First-principles data

According to LC-ωPBE-D3(BJ)/SMD//B3LYP-D4, the Ga-As bond-breaking step in wet etching of GaAs (modeled by the Ga(OH)2(H2O)-AsH2 cluster) by liquid water (+4 explicit H2O, pure H2O, hydrolysis) (remark: this method missed its lab check; the change with temperature is unreliable; the metal has fewer neighbors than in many solids, so may react far more easily than its film; the metal may hold too few waters; ωB97M-V's barriers on metals are below measured ones) has a log10 of the Eyring rate per bond in s⁻¹ (80 °C, in pure water) of 2.3 and a log10 of the Eyring rate per bond in s⁻¹ (160 °C, in pure water) of 2.2.
According to r²SCAN, SiC [F-43m] (sheared along [11-2] on (111), cell otherwise free to relax) (remark: not checked against measurements; another distortion may set in much earlier) has an engineering shear strain at the peak stress of 45.5 %.
According to HSE06 on r2SCAN geometries, an O atom (bonded to 2 Ga and 1 Zn; 2.45 Å from the defect) at an O vacancy (charge 0; the missing O was bonded to 3 Ga; nearest metals Ga at 1.4 Å, Ga at 1.6 Å, Ga at 2.1 Å, Ga at 2.8 Å and Ga at 3.4 Å) in a-In–Ga–Zn–O with cation ratio In:Ga:Zn = 1:4:1 (remark: such values missed their lab check; a learned potential made the glass) has a quadrupole coupling C_Q of ¹⁷O of 5.22 MHz.
According to RPBE, MgNiGe [Pnma] (remark: not checked against measurements) has a Fermi surface area summed over both spins of 21.2 Å⁻², a mean Fermi velocity of 5.76 ×10⁵ m/s and a density of states at the Fermi level of 0.414 states/(eV atom).
At the HSE06 on r2SCAN geometries level, an extra Rh atom in fluorosilicate glass (SiOF) with 7% F (charge +2, Fermi level at mid-gap, mean over cells' lowest sites) (remark: not checked against measurements; the glass is a bond-switching model) shows a solution energy (against a free Rh atom) of 0.93 eV.
At the DD-r2SCAN level, a Zr_{Hf}-V_{O} pair in monoclinic HfO2 [P21/c] (O site with Hf coordination number 4 and average bond distance 2.20 Å, supercell moment 1 μB for charge -1, 0 μB for charge -2) (remark: the spin is unsure) shows a transition level above valence band (-1/-2) of 6.15 eV and a transition level below conduction band (-1/-2) of 0.43 eV.
At the ωB97M(2)//PBE0-D3(BJ) level, the gas-phase reaction Sn(OiPr)4 + NH3 → Sn(NH2)(OiPr)3 + iPrOH (remark: not checked against measurements) shows a reaction enthalpy at 298 K of 31.5 kJ/mol.
At the ωB97M-V//ωB97X-D3(BJ) level, GeH2(C2H4) → GeH(C2H4) + H (gas phase) (remark: not checked against measurements) shows a bond dissociation energy at 0 K of 2.82 eV.
At the HISS level, a hole-induced peroxide defect (self-trapped holes, net charge +2) in amorphous In-Ga-Zn oxide of atomic ratio In:Ga:Zn = 4:1:1 (located within a few Å of an O atom contributing to the VBM, whose bonds were originally 1.98 Å to Zn and 2.05 and 2.13 Å to In, εF at the CBM, relative to the defect-free host) (remark: a learned potential made the glass; not checked against measurements, and a related check on crystals missed; one site in one model) shows a formation energy (charge +2) of 3.29 eV.
At the PBEsol ΔSCF on r2SCAN geometries level, V_{Al} in corundum (Al2O3) (charge -3, atom: Al with 6 O at 1.85 to 1.97 Å, 2.4 Å from the defect) (remark: such values missed their lab check, which had only other elements) shows a core-level Al 2p binding-energy shift (relative to the perfect crystal) of -1.60 eV.
According to r2SCAN+rVV10, the reaction O-BCl2* + H2O + H2O → O-BCl(OH)* + HCl + H2O (co-reactant's ligand exchange; following O-H* + BCl3 → O-BCl2* + HCl; the grafted B is bonded to one O of the surface) on α-cristobalite SiO2(101) with 4.9 single silanols per nm² (1.63 nm² cell) (remark: this method missed its lab check on barriers) has an activation barrier (from the adsorbed state) of 0.28 eV, a transition-state energy (relative to the separated reactants) of -1.47 eV, a reverse barrier (from the adsorbed products) of 0.10 eV and an overall barrier (largest rise from any state to a later one, desorption included) of 1.23 eV.
According to harmonic transition-state theory on rev-vdW-DF2, the formation of cyclo[CH2CHCHCHCHCH]* and H* from 1,3-cyclohexadiene adsorbed on Ru(10-11) (chd: 1,3-cyclohexadiene) (remark: this method missed its lab check on barriers) has a log10 of the backward rate constant in s⁻¹ (300 °C, per site at unit coverages) of 5.8 and a log10 of the reaction probability per collision from the gas (300 °C) of 0.0.
According to optB88-vdW//rev-vdW-DF2, CH3C(O)CHC(CH2)O/Co(0001) (remark: the same calculation in rev-vdW-DF2 missed its lab check) has a formation energy (against CH4(g), H2O(g) and H2(g)) of 4.41 eV.
At the HSE level, P on Al's site in wurtzite AlN [P63mc] (charge -3, spin 1/2, about C1 symmetry, nucleus: Al with 4 N at 1.82 to 1.89 Å, 3.13 Å from the atom with the most spin) (remark: this charge is never the stable one) shows a quadrupole coupling eQVzz/h of ²⁷Al of -3.64 MHz, a field-gradient asymmetry η of 0.75, a net spin on the atom (in its Voronoi cell) of 0.009 electrons, a net s spin on the atom (in its PAW sphere) of 0.005 electrons, a net p spin on the atom (in its PAW sphere) of 0.005 electrons and a net d spin on the atom (in its PAW sphere) of 0.002 electrons.
According to rev-vdW-DF2//r2SCAN+rVV10, the reaction Mo(NtBu)2(NMe2)2 → Mo(NtBu)(NMe2)2* + NtBu* (Mo(NtBu)2(NMe2)2 = bis(tert-butylimido)bis(dimethylamido)molybdenum) on clean copper (111) surface (cell footprint 1.48 nm²) (remark: r2SCAN+rVV10 missed its lab check on barriers) has an activation barrier (from the adsorbed state) of 1.17 eV and a transition-state energy (relative to the separated reactants) of -0.06 eV.
According to RPBE + defect scattering theory, Si_{i} in ZrSi [Cmcm] (remark: not checked against measurements; may not be converged with the cell's size) has a residual resistivity in the dilute limit (averaged over directions) of 29.2 μΩ cm per at.%.